1. La₃Ru₂Ga₃ (#12): r2SCAN meta-GGA atomic volume 23.4 A^3/atom
2. AgAuIn₄ (#123): r2SCAN meta-GGA B0 61 GPa
3. SrInBi4 (Cmcm): r²SCAN+rVV10 absorption cross section per particle volume (C_abs/V) for a small sphere immersed in water, 400 to 700 nm 15 μm²/μm³, absorption cross section per particle volume (C_abs/V) for a small sphere immersed in water, 700 to 1350 nm 3.2 μm²/μm³
4. Hf₂ZnC (#160): r2SCAN meta-GGA average atomic basin volume of hafnium from Bader analysis 14.4 Å^3, average atomic basin volume of zinc from Bader analysis 22.9 Å^3, average atomic basin volume of carbon from Bader analysis 13.6 Å^3
5. (NH₄)₂Cu₃(PO₃F)₄ (#14): r²SCAN+U+rVV10 nearest-neighbour N–H distance 1.03 Å, nearest-neighbour P–O distance 1.49 Å, nearest-neighbour P–F distance 1.56 Å, nearest-neighbour Cu–O distance 1.88 Å
6. NpZn₃As₃ (#148): r2SCAN meta-GGA enthalpy of formation -0.60 eV per atom
7. La2Rh3In (R-3m): r2SCAN meta-GGA spectral reflectance R(λ) at 450 nm 53 %, spectral reflectance R(λ) at 550 nm 51 %, spectral reflectance R(λ) at 633 nm 57 %, spectral reflectance R(λ) at 650 nm 57 %
8. PbGa₂Se₂S₂ (#66): r²SCAN+rVV10 enthalpy of formation -0.75 eV per atom
9. ScNiPtGa (#164): r2SCAN meta-GGA Re(ε) at 633 nm -4.5, optical dielectric constant (imaginary part, 633 nm) 18
10. Zr₆RhZn (#148): r2SCAN meta-GGA absorption cross section per particle volume (C_abs/V) for a small sphere immersed in water, 400 to 700 nm 15 μm²/μm³, absorption cross section per particle volume (C_abs/V) for a small sphere immersed in water, 700 to 1350 nm 3.6 μm²/μm³
11. Ba₂MgSn (#225): r2SCAN meta-GGA Re(ε) at 633 nm 2.8, optical dielectric constant (imaginary part, 633 nm) 23
12. Ca2Rh4InGa3 (P-4m2): r2SCAN meta-GGA CIELAB lightness L* 82, redness (a*) 0.00, CIE b* 5, C* value in CIELAB color space 5